Simulation summary

* PdNi2Ge4 (R-3m), neutral Ge vacancy (6-fold site), 28-atom cell, from the pure elements: rev-vdW-DF2 (remark: doubtful: it includes the strain energy of another functional's geometry) formation energy 1.8 eV